Compound & Symmetry & System & Method & Remark & Result \\
\hline
TaN (tantalum nitride) & P-6m2, hexagonal & diffusion of interstitial O, at the highest saddle for diffusion along [001], O next to 3 N and 6 Ta & r2SCAN & rough, from a coarse k-mesh & trace of the relaxation volume tensor 7.9 Å3 \\
InP (indium phosphide) & - & Ta-for-In substitution (Ta_{In}), charge +2, no free-carrier scattering & PBEsol (partly with r2SCAN force constants) + T-matrix and Boltzmann transport & the same calculation in r2SCAN missed its lab check on dopants that give free carriers; the defect's scattering is probably a little low; from a small supercell, whose images affect the defect strongly & 300 K lattice thermal conductivity at a defect density of 1E17 cm-3 50.9 W/(m·K); lattice thermal conductivity at room temperature for a defect concentration of 1 × 10¹⁸ cm⁻³ 49.4 W/(m·K); lattice thermal conductivity (LTC) with 1 × 10^19 defects/cm^3 at room temperature 39.3 W/(m·K); phonon thermal conductivity at room temperature and a defect density of 1 × 10²⁰ cm⁻³ 19.6 W/(m·K); κph (T = 300 K, n_def = 1 × 10²¹ cm⁻³) 8.15 W/(m·K) \\
the gas-phase ion-pair formation e⁻ + CF3C≡CH → CF2CCH⁺ + F⁻ + e⁻ & - & parent molecule: 3,3,3-trifluoropropyne & PBE0-D3(BJ)//ωB97X-D3(BJ) & not checked against measurements & thermodynamic energy threshold E_thr at 0 K 9.78 eV \\
a free-standing (001) film of 6 cation layers cut from monoclinic (P21/c) Hf0.5Zr0.5O2 & - & Hf and Zr in alternate planes, with 2 H2O taken up on each face per 27 Å² cell & one-shot HSE06 on r2SCAN+rVV10 orbitals and geometries & not checked against measurements; sensitive to the arrangement of H & shift in bulk-based ionization potential from the bare-slab value (averaged over both surfaces) -1.34 eV \\
amorphous In-Ga-Zn oxide (In:Ga:Zn = 3:1:2) & - & In atom (bonded to 6 O; 3.52 Å from the defect) at an O vacancy (charge 0; the missing O was bonded to 1 In, 1 Ga and 2 Zn; nearest metals Ga at 1.7 Å, Zn at 1.8 Å, Zn at 1.9 Å, In at 2.6 Å and Ga at 3.3 Å) & r2SCAN & such values missed their lab check, which had only other elements; a learned potential made the glass & quadrupole coupling constant C_Q of ¹¹⁵In 279 MHz; EFG asymmetry parameter η 0.38 \\
Co(0001) (clean surface) & - & F atom (bonded to 3 Co of the surface; one of 2 alike) of reacted F2 (split into 2 × F (on Co)), coverage 1.19 per nm² & RPBE ΔSCF on r2SCAN+rVV10 geometries & its lab check passed, but had no case like this; other products may be lower & Fermi-referenced F 1s XPS binding energy calibrated to a single measured peak 683.76 eV \\
C replacing one Si atom at a depth of 3.1 Å in Ni-terminated δ-Ni2Si(100) & - & axes b < a < c & RPBE on rescaled rev-vdW-DF2 geometries & the same calculation in rev-vdW-DF2 missed its lab check on pure metals; the clean slab may be magnetic & substitutional incorporation energy (C supplied by gaseous CH4 minus 2 H2, displaced Si going to crystalline Si) 4.67 eV \\
Si2H6(ads) → 2 SiH3(ads) on Ir(111) with 7.8 preadsorbed Si atoms per nm² & - & 1.03 nm² cell & RPBE//rev-vdW-DF2 & the reactant is unbound in this method, so this means little & forward activation barrier from the adsorbed reactant 0.89 eV \\
bixbyite In2O3 & Ia-3 & Sc on In's site, C2-symmetric In site, neutral & r2SCAN + T-matrix and Boltzmann transport & this method missed its lab check & concentration of defects at which the phonon thermal conductivity at room temperature falls by 10% 3.8e+20 per cm³ \\
amorphous InGaZnO4 (a-InGaZnO4) & - & Zn atom (neighbours O at 1.88, 1.95 and 2.01 Å; nearest metal In at 2.99 Å; 1.8 Å from the defect) at an O vacancy (charge +1; the missing O was bonded to 3 In and 1 Zn; nearest metals Zn at 1.8 Å, In at 2.0 Å, In at 2.3 Å, In at 2.5 Å and Ga at 3.6 Å) & r2SCAN & a learned potential made the glass; this form is never the stable one in HSE06 & s-orbital spin population in the atom's PAW sphere 0.035 electrons; p-orbital spin population in the atom's PAW sphere 0.038 electrons; d-orbital spin population in the atom's PAW sphere 0.005 electrons \\
gas-phase reaction Al(N(CH3)2)3 → Al(CH3NCH2)(N(CH3)2)2 + H & - & - & r2SCAN-D4//PBE0-D3(BJ) & not checked against measurements & enthalpy of reaction at 298 K 358.3 kJ/mol \\
metathesis reaction TiCl4 + Si2H6 → TiHCl3 + SiH3SiH2Cl in the gas phase & - & - & ωB97M-V//ωB97X-D3(BJ) & not checked against measurements & activation enthalpy at 298 K relative to the separated reactants on the singlet surface 119.3 kJ/mol \\
the CsCl-type RuAl(110) / MnP-type NiSi(010) junction & - & listed from the bottom up, matched at 9:4 surface cells, strained by up to 2%, each crystal's close-packed rows turned from the last one's by 9° & RPBE & the same calculation in r2SCAN missed its lab check; an idealized interface; a lower structure may exist & work of adhesion between RuAl (bottom) and NiSi (top) 3.44 J m⁻² \\
δ-Ni2Al3 & - & - & r2SCAN + Boltzmann transport & this method missed its lab check & electrical resistivity due to phonon scattering at 673 K, current along a 11.2 μΩ cm; phonon-limited electrical resistivity along c at 673 K 16.3 μΩ cm; direction-averaged phonon-limited resistivity at 673 K 12.5 μΩ cm \\
an isolated pair of neutral Ca and Re atoms & - & lowest electronic state found, classical scattering by the repulsive part of the potential, Re striking Ca at rest, by laboratory energy & scalar-relativistic r2SCAN & not checked against measurements & −(1/N)(dE/dx)_n at E = 565 eV 682 eV Å²; −(1/N)(dE/dx)_n at E = 1694 eV 1300 eV Å²; −(1/N)(dE/dx)_n at E = 5646 eV 2420 eV Å²; −(1/N)(dE/dx)_n at E = 16938 eV 3810 eV Å² \\
single-layer SnS with the SnS structure & - & at +2% strain along the armchair axis with the other axis held, in a form with the polar displacement turned along the zigzag axis, on the polar form's lattice & r2SCAN+rVV10 & not checked against measurements & E − E_polar 165.21 meV per 4-atom cell \\
S solute atom at the Σ3 (111) symmetric tilt grain boundary about [1-10] in fcc Cu & - & one solute atom per 0.66 nm² & RPBE & only its sign in r2SCAN was checked against measurements & Rice-Wang strengthening energy per solute atom (positive = strengthening, negative = embrittling), solute left at its as-cleaved site -1.29 eV \\
chlorinated monoclinic HfO2(-111), with 9.2 Cl per nm² & - & reaction Hf(hfac)4* → Hf vacancy + Hf(hfac)4(g) at a top Hf atom (originally bonded to 4 O and 3 Cl), 1.31 nm² cell & HSE06-D3(BJ)//r2SCAN+rVV10 & not checked against measurements; crowded by its periodic images; includes the strain of a crowded layer; may include a rearrangement of the surface & energy cost of releasing the etch product from the surface into the gas phase 1.45 eV \\
bond scission of adsorbed SiCl2CH3 that gives CH3* and SiCl2* on Si-terminated C54-type TiSi2(111) & - & - & r2SCAN+rVV10//rev-vdW-DF2 & the same calculation in rev-vdW-DF2 missed its lab check & forward activation barrier from the adsorbed reactant 0.88 eV \\
the gas-phase reaction Ge(OMe)4 + HF → GeF(OMe)3 + MeOH & - & - & transition-state theory on r2SCAN-D4//PBE0-D3(BJ) & not checked against measurements; the barrier from the reactants' complex may be much higher & decadic logarithm of the rate per molecule (s⁻¹) at T = 200 °C with 100 Pa of the co-reactant 1.5; decadic logarithm of the rate per molecule (s⁻¹) at T = 300 °C with 100 Pa of the co-reactant 1.7; decadic logarithm of the rate per molecule (s⁻¹) at T = 400 °C with 100 Pa of the co-reactant 1.8 \\
aqueous cleavage of the Sn-O bond of Sn(CH3)(OH)2-OSn(OH)2CH3 (a cluster model of a tin-oxo resist) by water & - & 3 further explicit waters, in pure water, hydrolysis & ωB97M-V/SMD//B3LYP-D4 & this method missed its lab check; the metal has fewer neighbors than in many solids, so may react far more easily than its film; the metal may hold too few waters; ωB97M-V's barriers on metals are below measured ones; forms with a further bridge, which can be much lower, were left out & activation free energy at 25 °C (largest rise from the reactants or any earlier minimum) 19.9 kJ/mol; log10(k_Eyring/s⁻¹) per bond at 25 °C in pure water 9.3 \\
MgO (magnesium oxide) & - & vacant Mg site complexed with a N-for-O substitution (Va_{Mg}–N_{O}), charge -2, spin 1/2, about C4v symmetry, nucleus: Mg with 5 O at 2.05 to 2.18 Å and 1 N at 2.09 Å, 2.09 Å from the atom with the most spin, mean of 4 alike & PBEsol on HSE06 geometries & the isotropic part lacks core polarization & ²⁵Mg isotropic hyperfine coupling constant 3.92 MHz; anisotropic ²⁵Mg hyperfine coupling constant b (A∥ = a + 2b) -0.23 MHz \\
wz-AlN:Ca,Ti with 16.7% Ca and 16.7% Ti as percentages of all cation sites & - & (0001) film at -3% biaxial strain, one quasi-random Al32Ca8Ti8N48 cell & PBEsol & the same calculation in r2SCAN+rVV10 missed its lab check & in-plane optical dielectric constant (perpendicular to c) 5.66; ion-clamped dielectric constant parallel to c 5.90 \\
Si–Si backbond rupture by HF in an aqueous medium at a Si(100) site modeled as Si(OH)F-Si on an edge of a Si10 cage with H termination & - & 3 further explicit waters, etchant at 1 mol/L, associative path & PBE0-D3(BJ)/SMD//B3LYP-D4 & this method missed its lab check & G_rel of the reactant complex (RC) at 25 °C, with the infinitely separated reactants set to zero 11.0 kJ/mol; free energy of activation from the separated reactants to the first transition state at 25 °C (Si–F bond formation with 2 hydrogen transfers) 42.9 kJ/mol; Gibbs free energy at 25 °C of adduct intermediate Int1 referenced to the infinitely separated reactants 28.6 kJ/mol; Gibbs free energy of TS2 (Si–Si bond cleavage) relative to the separated reactants at 25 °C 57.2 kJ/mol; ΔG(separated reactants → Int2) at 25 °C, with the bond cleaved and a new substituent on the central atom 44.5 kJ/mol; Gibbs free energy of the product complex relative to the separated reactants at 25 °C -62.7 kJ/mol \\